First-principles data

crystal	symmetry	system	method	remark	result
zircon-type ZrSiO4	-	bromine hopping between interstitial positions, path: the lowest for long-range travel along one line, charge +1	r2SCAN	a rival form or path lies close; not checked against measurements	migration volume (positive if pressure raises the barrier) 3.7 Å³; slope of the migration barrier with tensile biaxial strain in the (001) plane -127 meV/%; slope of the migration barrier with tensile strain under uniaxial stress along [100] (minimum over orientations) -193 meV/%; slope of the migration barrier with tensile strain under uniaxial stress along [100] (maximum over orientations) 71 meV/%
amorphous Al2O3 with 7.2 OH per nm²	-	C atom (in a molecule with no bond to the surface; bonded to H, 2 C and Pt; one of 4 alike) of intact adsorbed Pt(MeCp)Me3, coverage 0.90 per nm²	PBEsol ΔSCF on r2SCAN+rVV10 geometries	its lab check passed, but had no case like this; one small patch, and a learned potential made the glass; the surface is metastable, as it has a lower form	core-level C 1s binding energy (from the vacuum level of the adsorbate-free surface, calibrated to one measured line) 289.39 eV
ligand redistribution RhF6(g) + TiCl4(g) → RhClF5(g) + TiCl3F(g)	-	-	ωB97X-D3(BJ)	-	reaction entropy at 298 K and 1 bar 40.5 J/(mol K); zero-point contribution to the reaction enthalpy -3.4 kJ/mol
amorphous InGaZnO4 (cooled at 270 K/ps)	-	O atom (bonded to 1 In, 1 Ga and 2 Zn; 3.76 Å from the defect) at interstitial H (charge +1; as a hydroxyl; nearest metals Ga at 2.4 Å, Zn at 2.5 Å, Ga at 3.2 Å, Ga at 3.3 Å and In at 3.4 Å)	r2SCAN	not checked against measurements; a learned potential made the glass; without the cell's charged background, about 0.2 eV higher per unit of positive charge; with the core hole its sign may differ	initial-state O 1s binding-energy shift (relative to its element's mean in the defect-free film) -0.54 eV; initial-state O 1s binding-energy shift (relative to the same atom without the defect) -0.02 eV
N on O's site with added H near the interface of amorphous Al2O3 on β-Ga2O3(-201)	-	1.1 Å into the β-Ga2O3 from interface 1	HISS	one site in one model; the passivant doesn't stay bonded at the defect; its depth differs with its charge; not checked against measurements	binding energy (positive if bound) relative to a free H atom (charge +1 before and after) 3.86 eV
the reaction Al(C2H5)F2* → AlF2* + C2H5* on Al-terminated Ni2Al3(10-11)	-	-	harmonic transition-state theory on optB88-vdW//rev-vdW-DF2	the same calculation in rev-vdW-DF2 missed its lab check on barriers	log10 of the forward rate constant in s⁻¹ (200 °C) 6.5; log10 of the forward rate constant in s⁻¹ (300 °C) 7.5; log10 of the forward rate constant in s⁻¹ (400 °C) 8.2; log10 of the backward rate constant in s⁻¹ (300 °C, per site at unit coverages) 9.5; log10 of the reaction probability per collision from the gas (300 °C) 0.0
α-Ga2O3 (R-3c) with 1.56 % of the Ga atoms substituted by Ta, i.e. 6.5×10²⁰ Ta per cm³	-	periodic charge-neutral dopants, lattice of the undoped crystal from r2SCAN, site point group 1, no spin-orbit coupling	TASK on r2SCAN geometries	not checked against measurements; another form is close in energy, and other methods may prefer it; dopant states pin the Fermi level, so the carrier count is an estimate	Fermi level above the conduction band edge (undoped host with as many electrons in rigid bands) 0.748 eV; density of states at the Fermi level (undoped host with as many electrons in rigid bands) 1.3e+21 per eV per cm³
amorphous indium zinc oxide with an atomic In:Zn ratio of 1:2	-	O atom (bonded to 2 In and 2 Zn; to 1 In and 3 Zn without the defect; 3.72 Å from the defect) at interstitial H (charge +1; as a hydroxyl; nearest metals Zn at 2.3 Å, In at 2.7 Å, Zn at 2.8 Å, In at 2.9 Å and Zn at 3.0 Å)	HSE06 on r2SCAN geometries	such values missed their lab check; a learned potential made the glass; includes a lasting rearrangement of the glass	quadrupole coupling C_Q of ¹⁷O 4.18 MHz
H/Si(110) (H-capped everywhere but the reacting site)	-	band of the Si-H stretch of SiH bonded to three Si (4 modes per cell) beside the reacting site before the step SnCl4(g) → SnCl3* + Cl* (at two bonded surface atoms (bare Si and bare Si)), slab model with a cell area of 1.3 nm²	r2SCAN+rVV10	-	harmonic wavenumber (intensity-weighted mean) 2141 cm-1; anharmonic wavenumber (Morse estimate) 2060 cm-1; harmonic wavenumber with D in place of H 1539 cm-1
α-cristobalite SiO2(101) with a single-silanol density of 4.9 nm⁻²	-	band of the torsion of OH bonded to Si (mixed with the C-O stretch of O bonded to Al and C; Al-O stretch of O bonded to Al and C; the higher in wavenumber of 2 such; one mode per cell) at the reacting site after the step O-SiMe3* + AlMe2(OiPr) → O-AlMe(OiPr)* + SiMe4 (earlier: SiMe3(NMe2) binds at O-H and loses NMe2 as HNMe2), slab model with a cell area of 1.6 nm²	r2SCAN+rVV10	the product may have lower forms	share of the named motion in the band 29 %
3C-silicon carbide	F-43m	Au_Si defect, μ_tot(q = +2) = 1 μB, μ_tot(q = +1) = 2 μB	HISS	this method missed its lab check	transition level above valence band (+2/+1) 0.17 eV; transition level below conduction band (+2/+1) 2.58 eV
monoclinic HfO2	P21/c	La on Hf's site next to W on Hf's site, charge -1, spin 1, about C1 symmetry, nucleus: Hf with 7 O at 2.04 to 2.24 Å, 3.49 Å from the atom with the most spin	HSE06	hardly checked against measurements for such a metal; the isotropic part lacks core polarization	isotropic ¹⁷⁷Hf hyperfine coupling a 4.86 MHz; axial ¹⁷⁷Hf hyperfine coupling b (A∥ = a + 2b) 0.23 MHz